First-principles data

Q: What does ωB97M-V/SMD//B3LYP-D4 give for the aqueous cleavage of the Si-O bond of Si(CH3)3-OSiH3 (a cluster model of a low-k organosilicate) by NH3 (3 further explicit waters, etchant at 1 mol/L, associative path) (remark: this method missed its lab check)?
A: The largest free energy barrier at 25 °C measured from the reactants or any preceding minimum is 112.0 kJ/mol, the log10 k (Eyring, per bond, k in s⁻¹, 25 °C, 1 M etchant) is -6.8 and the log_10 of the second-order transition-state theory rate constant per bond in M⁻¹ s⁻¹ (25 °C, dilute limit) is -6.8.

Task: estimate the ωB97M-V/C-PCM//B3LYP-D4 result for the aqueous cleavage of the Si-H bond of Si(SiH3)(PH2)(OH)-H (a cluster model of silicon with phosphorus) by water (model with 3 extra explicit waters, reacting associatively in pure water) (remark: this method missed its lab check).
Answer: largest free energy barrier at 25 °C measured from the reactants or any preceding minimum 107.0 kJ/mol and lg(k/s⁻¹) per bond from Eyring theory in pure H2O at 25 °C -6.0

Task: estimate the LC-ωPBE-D3(BJ)/SMD//B3LYP-D4 result for Si-Br hydrolysis (aq., HF-assisted, Si(SiH₃)₃-Br cluster for post-halogen-etch Si) (3 additional explicit water molecules, 1 M etchant, direct pathway without an adduct, not the lowest path found) (remark: this method missed its lab check).
Answer: largest free energy barrier at 25 °C measured from the reactants or any preceding minimum 52.2 kJ/mol

Task: estimate the LC-ωPBE-D3(BJ)/SMD//B3LYP-D4 result for the aqueous cleavage of the Si-O bond of Si(OSiH3)3-OH (a cluster model of SiO2) by H2PO4⁻ (3 further explicit waters, etchant at 1 mol/L, associative path) (remark: this method missed its lab check).
Answer: largest free energy barrier at 25 °C measured from the reactants or any preceding minimum 46.7 kJ/mol and log10 k (Eyring, per bond, k in s⁻¹, 25 °C, 1 M etchant) 4.6